{"formula": "SbAlPAs", "sg": "Pmn21", "xc": "DFT-PBEsol", "frequency of the lowest Γ-point optical mode (negative values denote imaginary frequencies) [1/cm]": 31.06}
{"formula": "titanium dioxide-B", "case": "at p = 2 GPa", "xc": "PET-OMat-S (machine-learned potential)", "frequency of the lowest Γ-point optical mode (negative values denote imaginary frequencies) [1/cm]": 117.7}
{"formula": "hexagonal TiCu", "sg": "P6_3/mmc, no. 194", "xc": "DFT-PBE", "frequency of the lowest Γ-point optical mode (negative values denote imaginary frequencies) [1/cm]": 122.2}
{"formula": "RuSi2", "sg": "Fm-3m", "xc": "DFT (LDA)", "frequency of the lowest Γ-point optical mode (negative values denote imaginary frequencies) [1/cm]": 268.9}
{"formula": "gallium nitride", "case": "under biaxial strain of +3.6% in the (11-20) plane, other dimensions fixed", "xc": "DFT-PBEsol", "frequency of the lowest Γ-point optical mode (negative values denote imaginary frequencies) [1/cm]": 138.2}
{"formula": "SiGe3", "sg": "P-4m2", "xc": "DFT (LDA)", "frequency of the lowest Γ-point optical mode (negative values denote imaginary frequencies) [1/cm]": 83.75}
{"formula": "monoclinic GaAlB2N4", "sg": "Cm, no. 8", "case": "uniaxial strain ∥ [001]: +3%, transverse dimensions constant", "xc": "DFT-PBEsol", "frequency of the lowest Γ-point optical mode (negative values denote imaginary frequencies) [1/cm]": 188.9, "mean electronic dielectric constant ε_∞": 5.256, "n_∞ (orientational average)": 2.293}
{"formula": "tetragonal AlGaB2As4", "sg": "P-42m, no. 111", "case": "in the unit cell of AlGaB2P4", "xc": "MACE-MPA-0 (machine-learned potential)", "frequency of the lowest Γ-point optical mode (negative values denote imaginary frequencies) [1/cm]": 40.28}
{"formula": "tetragonal NiCuAl2", "sg": "P4/mmm, no. 123", "xc": "SevenNet-0 (machine-learned potential)", "remark": "doubtful: it relaxed to a cell whose proportions differ from the given one's by over 8%", "frequency of the lowest Γ-point optical mode (negative values denote imaginary frequencies) [1/cm]": 70.85}
{"formula": "Ge2SSe", "sg": "R-3m", "xc": "DFT-PBEsol", "frequency of the lowest Γ-point optical mode (negative values denote imaginary frequencies) [1/cm]": -86.65}
{"formula": "ZrHfMo4N6", "sg": "P-3m1", "xc": "SevenNet-0 (machine-learned potential)", "frequency of the lowest Γ-point optical mode (negative values denote imaginary frequencies) [1/cm]": 48.50}
{"formula": "orthorhombic PtAgNiAl", "sg": "Pmmm, no. 47", "xc": "PET-OMat-S (machine-learned potential)", "frequency of the lowest Γ-point optical mode (negative values denote imaginary frequencies) [1/cm]": 83.44}
{"formula": "α-LiH2N", "sg": "I-4", "case": "-4.5% biaxial strain in the (110) plane", "xc": "DFT (r2SCAN)", "frequency of the lowest Γ-point optical mode (negative values denote imaginary frequencies) [1/cm]": 73.20, "mean electronic dielectric constant ε_∞": 2.660, "n_∞ (orientational average)": 1.631}
{"formula": "WC-type molybdenum phosphide", "case": "(0001) plane strained biaxially by -2.4%", "xc": "DFT-PBEsol", "frequency of the lowest Γ-point optical mode (negative values denote imaginary frequencies) [1/cm]": 418.3}
{"formula": "tetragonal Au2O2Se", "sg": "I4/mmm, no. 139", "xc": "MACE-MPA-0 (machine-learned potential)", "frequency of the lowest Γ-point optical mode (negative values denote imaginary frequencies) [1/cm]": -188.6}
{"formula": "orthorhombic ordered Mg0.5Zn0.5O", "sg": "Pmmn, no. 59", "xc": "DFT-PBE", "frequency of the lowest Γ-point optical mode (negative values denote imaginary frequencies) [1/cm]": 85.47, "mean electronic dielectric constant ε_∞": 4.222, "n_∞ (orientational average)": 2.055}